First-principles data

r²SCAN+rVV10 predicts that an O vacancy near the interface of amorphous SiO$_{2}$ on single-layer MoS$_{2}$ (site in the amorphous SiO$_{2}$ film, 4.0 Å off interface 2, CN = 2 (Si)) (remark: one site in one model; the same calculation in HSE06 missed its lab check) has an effective correlation energy U for defect charge q = +1 of -0.25 eV.
PBEsol on r²SCAN geometries gives dissolved Nb in dimolybdenum carbide (Pbcn) (element-rich limits at μ$_{i}$ = μ$_{i}$(pure element) or where a vacancy formation energy reaches zero, other compounds neglected) (remark: not checked against measurements) an equilibrium interstitial diffusion activation energy Q in the Mo-rich limit, measured from its lowest-energy site of 7.22 eV and an equilibrium interstitial diffusion activation energy Q in the C-rich limit, measured from its lowest-energy site of 7.52 eV.